DFT results

We ran TASK on r²SCAN geometries on MgZnO2 (Pmc21) with 12.5% of the Zn sites occupied by Sb (2.6×10²¹ cm⁻³) (ordered alloy, periodic neutral dopants, undoped r2SCAN lattice parameters, site sym. m, w/o SOC) (remark: not checked against measurements; the host is distorted throughout the cell; another form is close in energy, and other methods may prefer it) and found that its theoretical Sb p in-gap level position (majority spin, mean) relative to the valence band maximum is 3.31 eV, its theoretical bottom of the majority-spin Sb p level in the gap above the valence band edge is 3.09 eV, its theoretical upper edge of the majority-spin antimony p level in the band gap above the valence-band maximum is 3.44 eV, its fractional occupation of the in-gap Sb p level in the majority spin channel is 100 % and its percentage of the majority-spin Sb p in-gap level residing on the Sb atom is 52 %.